Simulation summary

| Crystal | Space group | Case | Theory | Remark | Result | observed |
|---|---|---|---|---|---|---|
| tolbachite (Cl2Cu) | - | atomically thin sheet, 4 layers | r²SCAN+D3(BJ) | - | cleavage energy 0.2 J/m² | - |
| GeO7Sc2Si | Cm, #8 | - | SevenNet-0+D3(BJ) (machine-learned potential) | - | average volume per atom 12 Å³/atom | - |
| AuCoSi2(1 0 0) | Pmn21, #31 | 3.5 Å film | r²SCAN+rVV10 | - | density of states within about 0.2 eV of the Fermi energy 0.335 states/eV per atom | - |
| Al2NbO8Ta | Pnc2, #30 | neutral Ta vacancy (VTa), 48-atom cell | r²SCAN0 | - | calculated ε(lowest unoccupied) − ε(highest occupied) 3.808 eV; total spin moment ms of the cell 5 μ_B; maximum atom-resolved spin moment 1.124 μ_B | - |
| Al5Ga2InN8 | Cm, #8 | - | PBEsol | - | average distance from In to its 4 nearest neighbors 2.096 Å; average distance from Al to its 4 nearest neighbors 1.905 Å | - |
| Ga4Se3S | R3m | - | PBE+D3(BJ) | - | a 3.738 Å; c 47.18 Å | - |
| zinc-blende CdTe | F-43m | Cl substituting for Te, 1 in 16 | PBE | - | a 6.610 Å; mean dopant–neighbour distance over the 4 closest atoms 2.913 Å; ΔV_atom/V_atom 0.664 % | - |
| MgSSeZn(11-20) | P3m1, #156 | 6.0 Å film | r2SCAN | - | E_vac − E_CBM 3.1 eV | - |
| CdI2-type HfS2 | - | atomically thin sheet, 2 layers | HSE06@PBE | - | calculated direct band gap 3.072 eV | - |
| 4H-Ag(0001) | - | 4.7 Å film | PBEsol | - | E_surf 1.0 J/m² | Ag (Fm-3m): mean surface energy = 1.12 J/m² (at the melting point) |
| In2AsSb | P-4m2 | Sn substituting for In (next to 4 As), 25% Sn | LDA | - | calculated ε(lowest unoccupied) − ε(highest occupied) 0.000 eV | - |
| AsIMg2 | P3m1, #156 | neutral As vacancy (VAs), 36-atom cell, from the pure elements | PBEsol | - | ΔEf 3.1 eV | - |
| GeO4Sn | P-421m, #113 | Ag substitutional on Sn (AgSn), 1 in 4 | WC | doubtful: it includes the strain energy of another functional's geometry | ΔE_sub 6.0 eV | - |
| NbS4Ta | P63/mmc, #194 | neutral S vacancy (VS) (next to 3 Ta), 36-atom cell, from the pure elements | PET-OMAD-S (machine-learned potential) | doubtful: it includes the strain energy of another functional's geometry | ΔEf 3.3 eV | - |
| Ag3Zn | Cmmm, #65 | neutral N interstitial defect (N_i), 32-atom cell, Zn-rich | SevenNet-l3i5 (machine-learned potential) | - | ΔEf 2.0 eV | - |
| vacancy-ordered double perovskite Br6Rb2Sn(1 1 1) | - | 6.1 Å film | r2SCAN | - | E_vac − E_VBM 6.7 eV | - |
| YScSi2O7 | C2 | neutral O vacancy (site 2 of 4), 33-atom cell | r2SCAN | - | displacement d_max of the most displaced host atom 0.191 Å | - |
| GaH2O4Y | Pm, #6 | - | PBE | - | average distance from Y to its 6 nearest neighbors 2.279 Å; average distance from Ga to its 6 nearest neighbors 2.084 Å | - |
| CoNiSi4 | P4/mmm, #123 | - | PBE | - | average volume per atom 13 Å³/atom | - |
| delafossite CuInO2(10-10) | R-3m, #166 | 4.8 Å film | RPBE | doubtful: it includes the strain energy of another functional's geometry | E_surf 1.1 J/m² | - |
| AgCu3O2 | R-3m, #166 | - | MACE-MPA-0 (machine-learned potential) | without LO-TO splitting | highest optical phonon frequency at Γ 587 cm⁻¹ | - |
| CSi | P3m1, #156 | B substitutional on C (BC) (site 2 of 5), 1 in 20 | PBE+D3(BJ) | doubtful: it includes the strain energy of another functional's geometry | ΔE_sub 2.1 eV | - |
| rutile O2V(1 0 0) | P42/mnm, #136 | 6.8 Å film | PET-OMat-S (machine-learned potential) | - | E_surf 1.0 J/m² | - |
| GeMgO3(0 0 1) | C2/m, #12 | 6.2 Å film | PBEsol | - | E_vac − E_CBM 4.0 eV | - |
| LuO3Y(11-20) | P-3m1, #164 | 5.4 Å film | PBE | - | E_vac − E_CBM 1.9 eV | - |
| L12 Fe3Ni | - | - | PBE | - | average volume per atom 12 Å³/atom | - |
| tetragonal Si2W(1 1 0) | - | 4.5 Å film | optB88-vdW | - | work function 4.6 eV | Si2W (I4/mmm): work function = 4.7 eV (approximate mid-value of reported values) |
| corundum-type In2O3 | R-3c | (0001) surface, 9.7 Å film | SevenNet-0+D3(BJ) (machine-learned potential) | - | E_surf 1.3 J/m² | - |
| NiCuSb2 | P-3m1 | (11-20) surface, 6.1 Å film | LDA | doubtful: it includes the strain energy of another functional's geometry | E_surf 1.1 J/m² | - |
| LaS3Sc2 | Immm, #71 | - | PBE | - | formation enthalpy -1.9 eV per atom | - |
| BInP2 | P3m1, #156 | - | MACE-MPA-0 (machine-learned potential) | - | formation enthalpy 0.2 eV per atom | - |
| GeBiSbSe4 | - | As substituting for Se (next to 3 Bi and 3 Sb) in a sheet, 1 in 16 | PBEsol | - | a 3.973 Å; z_max − z_min of the atomic positions 10.32 Å; mean dopant–neighbour distance over the 6 closest atoms 2.934 Å; change in the in-plane area per atom -0.811 % | - |